With r²SCAN+rVV10, we obtain for hexagonal MgS (space group P6_3/m) a DOS effective mass m_d* of the conduction band of 0.34 mₑ, a CB effective density of states at 300 K of 5e+18 per cm³, an energy difference between the first and second conduction bands of 0.87 eV, an effective mass of holes of 4.6 mₑ, a valence-band density-of-states effective mass of 9.7 mₑ and an effective valence band density of states (300 K) of 7.6e+20 per cm³. Calculations on monoclinic TlV4O8 (space group Cm) with r²SCAN+U yield a DOS effective mass m_d* of the conduction band of 4.5 mₑ, a CB effective density of states at 300 K of 2.4e+20 per cm³, an energy separation to the next conduction band of the same spin of 0.01 eV, an energy offset to the CBM of the other spin channel of 0.79 eV, an effective mass of holes of 7.4 mₑ and a valence-band density-of-states effective mass of 8.0 mₑ. Calculations on triclinic C15H12AuNO2 (space group P-1) with r²SCAN+rVV10 yield a DOS effective mass m_d* of the conduction band of 1.7 mₑ, a CB effective density of states at 300 K of 5.5e+19 per cm³, an energy difference between the first and second conduction bands of 0.63 eV, an effective mass of holes of 16 mₑ, a valence-band density-of-states effective mass of 8.2 mₑ and an effective valence band density of states (300 K) of 5.9e+20 per cm³. Calculations on CaFe(NO)(CN)5·4H2O (space group P-1) with r²SCAN+rVV10 yield a DOS effective mass m_d* of the conduction band of 27 mₑ, a CB effective density of states at 300 K of 3.6e+21 per cm³, an energy difference between the first and second conduction bands of 0.00 eV, an effective mass of holes of 10 mₑ, a hole mass m_h along the layers of 6.8 mₑ and a valence-band density-of-states effective mass of 15 mₑ. With r²SCAN+rVV10, we obtain for monoclinic Sr4GeBr4 (space group C2/m) a DOS effective mass m_d* of the conduction band of 0.60 mₑ, a CB effective density of states at 300 K of 1.2e+19 per cm³, an energy difference between the first and second conduction bands of 0.60 eV, an effective mass of holes of 0.79 mₑ, a valence-band density-of-states effective mass of 2.2 mₑ and an effective valence band density of states (300 K) of 8.4e+19 per cm³. Calculations on monoclinic RbK3Ag2As2 (space group Pm) with r²SCAN+rVV10 yield a DOS effective mass m_d* of the conduction band of 0.50 mₑ, a CB effective density of states at 300 K of 8.9e+18 per cm³, an energy difference between the first and second conduction bands of 0.17 eV, an effective mass of holes of 3.5 mₑ, a valence-band density-of-states effective mass of 4.2 mₑ and an effective valence band density of states (300 K) of 2.2e+20 per cm³. With r2SCAN, we obtain for LiCu(SO4)(OH) (space group P21/m) a DOS effective mass m_d* of the conduction band of 17 mₑ, a CB effective density of states at 300 K of 1.8e+21 per cm³, an energy separation to the next conduction band of the same spin of 0.00 eV, an energy offset to the CBM of the other spin channel of 3.32 eV, an effective mass of holes of 5.7 mₑ and a valence-band density-of-states effective mass of 8.8 mₑ. Calculations on tetragonal SrB2C2 (space group I4/mcm) with r2SCAN yield a DOS effective mass m_d* of the conduction band of 1.3 mₑ, a CB effective density of states at 300 K of 3.7e+19 per cm³, an energy difference between the first and second conduction bands of 2.41 eV, an effective mass of holes of 0.55 mₑ, a valence-band density-of-states effective mass of 1.7 mₑ and an effective valence band density of states (300 K) of 5.4e+19 per cm³. With r²SCAN+U+rVV10, we obtain for SrMnSn2Br8 (space group P2/m) a DOS effective mass m_d* of the conduction band of 1.9 mₑ, a CB effective density of states at 300 K of 6.6e+19 per cm³, an energy separation to the next conduction band of the same spin of 0.05 eV, an effective mass of holes of 1.0 mₑ, a valence-band density-of-states effective mass of 1.6 mₑ and an effective valence band density of states (300 K) of 5e+19 per cm³. With r²SCAN+rVV10, we obtain for triclinic C17H14Cl2O4 (space group P-1) a DOS effective mass m_d* of the conduction band of 7.6 mₑ, a CB effective density of states at 300 K of 5.3e+20 per cm³, an energy difference between the first and second conduction bands of 0.04 eV, an effective mass of holes of 29 mₑ, a valence-band density-of-states effective mass of 11 mₑ and an effective valence band density of states (300 K) of 9.5e+20 per cm³. With r²SCAN+rVV10, we obtain for trigonal Zr(HPO3)2 (space group P-3m1) a DOS effective mass m_d* of the conduction band of 1.3 mₑ, a CB effective density of states at 300 K of 3.8e+19 per cm³, an energy difference between the first and second conduction bands of 0.27 eV, an effective mass of holes of 2.0 mₑ, a valence-band density-of-states effective mass of 2.5 mₑ and an effective valence band density of states (300 K) of 9.7e+19 per cm³. With r2SCAN, we obtain for monoclinic LaZnB5O10 (space group P2_1/c) a DOS effective mass m_d* of the conduction band of 28 mₑ, a CB effective density of states at 300 K of 3.7e+21 per cm³, an energy difference between the first and second conduction bands of 0.00 eV, an effective mass of holes of 15 mₑ, a valence-band density-of-states effective mass of 13 mₑ and an effective valence band density of states (300 K) of 1.1e+21 per cm³. With r²SCAN+rVV10, we obtain for triclinic Tl2TeS8 (space group P-1) a DOS effective mass m_d* of the conduction band of 2.2 mₑ, a CB effective density of states at 300 K of 7.9e+19 per cm³, an energy difference between the first and second conduction bands of 0.17 eV, an effective mass of holes of 0.71 mₑ, a valence-band density-of-states effective mass of 1.3 mₑ and an effective valence band density of states (300 K) of 3.8e+19 per cm³. Calculations on Fr3PbHg2F9 (space group P-3m1) with r2SCAN yield a DOS effective mass m_d* of the conduction band of 0.46 mₑ, a CB effective density of states at 300 K of 7.8e+18 per cm³, an energy difference between the first and second conduction bands of 2.48 eV, an effective mass of holes of 0.83 mₑ, a valence-band density-of-states effective mass of 1.3 mₑ and an effective valence band density of states (300 K) of 3.7e+19 per cm³. Calculations on triclinic C26H26Br2O2P2 (space group P-1) with r²SCAN+rVV10 yield a DOS effective mass m_d* of the conduction band of 5.4 mₑ, a CB effective density of states at 300 K of 3.2e+20 per cm³, an energy difference between the first and second conduction bands of 0.00 eV, a valence-band density-of-states effective mass of 18 mₑ, an effective valence band density of states (300 K) of 1.9e+21 per cm³ and a valence-band separation E_v1 − E_v2 of 0.04 eV. With r²SCAN+rVV10, we obtain for triclinic Hg(HF)2(AsF6)2 (space group P-1) a DOS effective mass m_d* of the conduction band of 1.1 mₑ, a CB effective density of states at 300 K of 3e+19 per cm³, an energy difference between the first and second conduction bands of 2.45 eV, an effective mass of holes of 25 mₑ, a valence-band density-of-states effective mass of 21 mₑ and an effective valence band density of states (300 K) of 2.5e+21 per cm³. With r2SCAN, we obtain for triclinic CuV2Te2O10 (space group P-1) a DOS effective mass m_d* of the conduction band of 9.9 mₑ, a CB effective density of states at 300 K of 7.8e+20 per cm³, an energy separation to the next conduction band of the same spin of 0.70 eV, an effective mass of holes of 13 mₑ, a valence-band density-of-states effective mass of 8.6 mₑ and an effective valence band density of states (300 K) of 6.3e+20 per cm³. With r²SCAN+rVV10, we obtain for triclinic C24H26N4S2 (space group P-1) a DOS effective mass m_d* of the conduction band of 5.6 mₑ, a CB effective density of states at 300 K of 3.3e+20 per cm³, an energy difference between the first and second conduction bands of 1.04 eV, an effective mass of holes of 13 mₑ, a valence-band density-of-states effective mass of 11 mₑ and an effective valence band density of states (300 K) of 9.1e+20 per cm³. With r2SCAN, we obtain for Li4GeS4 (space group Pnma) a DOS effective mass m_d* of the conduction band of 1.3 mₑ, a CB effective density of states at 300 K of 3.7e+19 per cm³, an energy difference between the first and second conduction bands of 0.04 eV, an effective mass of holes of 1.6 mₑ, a valence-band density-of-states effective mass of 2.1 mₑ and an effective valence band density of states (300 K) of 7.6e+19 per cm³. With r²SCAN+rVV10, we obtain for monoclinic C15H14O6 (space group P2_1) a DOS effective mass m_d* of the conduction band of 7.0 mₑ, a CB effective density of states at 300 K of 4.7e+20 per cm³, an energy difference between the first and second conduction bands of 0.00 eV, an effective mass of holes of 14 mₑ, a valence-band density-of-states effective mass of 11 mₑ and an effective valence band density of states (300 K) of 9.3e+20 per cm³. With r²SCAN+rVV10, we obtain for triclinic C15H9Br3N2O4S (space group P-1) a DOS effective mass m_d* of the conduction band of 7.5 mₑ, a CB effective density of states at 300 K of 5.1e+20 per cm³, an energy difference between the first and second conduction bands of 0.20 eV, an effective mass of holes of 5.2 mₑ, a valence-band density-of-states effective mass of 7.3 mₑ and an effective valence band density of states (300 K) of 5e+20 per cm³. Calculations on trigonal AgSbTeO6 (space group P-31c) with r2SCAN yield a DOS effective mass m_d* of the conduction band of 0.35 mₑ, a CB effective density of states at 300 K of 5.2e+18 per cm³, an energy difference between the first and second conduction bands of 0.98 eV, an effective mass of holes of 1.8 mₑ, a valence-band density-of-states effective mass of 12 mₑ and an effective valence band density of states (300 K) of 1e+21 per cm³. With r2SCAN, we obtain for K3GdSb2O6 (space group P-3m1) a DOS effective mass m_d* of the conduction band of 0.93 mₑ, a CB effective density of states at 300 K of 2.2e+19 per cm³, an energy separation to the next conduction band of the same spin of 1.04 eV, an energy offset to the CBM of the other spin channel of 0.03 eV, an effective mass of holes of 1.2 mₑ and a valence-band density-of-states effective mass of 0.74 mₑ. Calculations on hexagonal Ba2CuAgSb2 (space group P-6m2) with r²SCAN+rVV10 yield a DOS effective mass m_d* of the conduction band of 1.8 mₑ, a CB effective density of states at 300 K of 6.1e+19 per cm³, an energy difference between the first and second conduction bands of 0.00 eV, an effective mass of holes of 0.17 mₑ, a valence-band density-of-states effective mass of 0.33 mₑ and an effective valence band density of states (300 K) of 4.8e+18 per cm³.